Simulation summary

r²SCAN gives polar orthorhombic (Pca21) Hf0.5Zr0.5O2 with Ti on 6.25% of the cation sites ((111) film at 0% biaxial strain, one quasi-random Hf15Zr15Ti2O64 cell, uniform polarization reversal with oxygen crossing the cation planes, through Pbcm) (remark: the same calculation in r2SCAN+rVV10 missed its lab check; real films switch at far lower fields) an intrinsic coercive field from the path's steepest slope (forward) of 15.1 MV/cm and an intrinsic coercive field from the path's steepest slope (backward) of 15.7 MV/cm.